Computed values

| Crystal | Symmetry | Method | Result |
|---|---|---|---|
| Mn$_2$AgAl$_3$ intermetallic | No. 123 | PBEsol+DMFT | largest long-lived d-shell local moment in the paramagnetic state 2.108 μB; maximum equal-time d-shell moment 2.659 μB |
| vanadium tantalum niobium nitride (VTaNbN$_3$) | No. 156 | r2SCAN | electronic DOS in a window of about ±0.2 eV centered on the Fermi energy 0.589 states/eV per atom |